Computed values

## Zr2Au3 (P4/nmm, no. 129)
MACE-MPA-0 (machine-learned potential) results
volume: 19.6 Å^3/atom